Simulation summary

PBEsol ΔSCF on r2SCAN+rVV10 geometries gives a C atom (bonded to 3 F, and to Si of the surface) of intact adsorbed CF3 on clean C54 TiSi$_{2}$(001) surface (adsorbate coverage of 0.64 per nm²) (remark: not checked against measurements; the thin slab distorts; the surface is metastable, as it has a lower form) a core-level C 1s binding-energy shift (relative to C bonded to 4 H in gaseous CH4, after adding the adsorbate-free surface's work function) of 3.54 eV.

harmonic transition-state theory on r2SCAN+rVV10//rev-vdW-DF2 predicts that the reaction TaH2Cp2* → TaH2(Cp)* + (Cp)* on N-terminated ε-TaN(10-11) (remark: the same calculation in rev-vdW-DF2 missed its lab check on barriers) has a log10 of the backward rate constant in s⁻¹ (300 °C, per site at unit coverages) of -3.2.